DFT results

At the LDA (VWN) level, gold aluminum rhodium sulfide (Au$_3$AlRh$_2$S$_6$) (C2/m) (remark: doubtful: it includes the strain energy of another functional's geometry) shows an excess enthalpy over a mechanical mixture of R-3m AuRhS$_2$ and R-3m AuAlS$_2$ of -32.18 meV atom⁻¹.